First-principles data

When CrVMoO7 (P-1) is calculated with Boltzmann equation in the hybrid HSE06, the mode-averaged phonon linewidth normalized by frequency at 300 K with the HSE06 hybrid functional is 2.1 %.
When Ag2CdSiTeSe3 (Pc) (temperature: 300) is calculated with Boltzmann equation in the hybrid HSE06, the mode-averaged phonon linewidth normalized by frequency at 300 K with the HSE06 hybrid functional is 10.2 %.
When ordered Sc3.5In1.5N (I4/mmm) (temperature: 300) is calculated with Boltzmann equation in the hybrid HSE06, the mode-averaged phonon linewidth normalized by frequency at 300 K with the HSE06 hybrid functional is 0.7 % and the coherence (tunnelling) conductivity normalised to total κL at 300 K (HSE06 + BTE) is 1.52 %.
We ran Boltzmann equation in the hybrid HSE06 on GdAuTe2 (P-421m) and found that its mode-averaged phonon linewidth normalized by frequency at 300 K with the HSE06 hybrid functional is 17.7 %.
We ran Boltzmann equation in the hybrid HSE06 on Li4MnGeO6 (C2) (temperature: 300) and found that its mode-averaged phonon linewidth normalized by frequency at 300 K with the HSE06 hybrid functional is 3.3 % and its coherence (tunnelling) conductivity normalised to total κL at 300 K (HSE06 + BTE) is 9.67 %.
When CaNiAs2O7 (P-1) (temperature: 300) is calculated with Boltzmann equation in the hybrid HSE06, the mode-averaged phonon linewidth normalized by frequency at 300 K with the HSE06 hybrid functional is 5.2 % and the coherence (tunnelling) conductivity normalised to total κL at 300 K (HSE06 + BTE) is 32.00 %.